Computed values

formula  symmetry  case  method  nearest-neighbor distance averaged over all atoms [Å]  shortest Se–neighbor distance in the first coordination shell [Å]  longest center-to-vertex distance in the Se coordination polyhedron [Å]
AlC2Hf4Se  P-6m2  +1.5% biaxial (0001) strain at constant perpendicular cell length  r2SCAN  2.447  2.763  2.763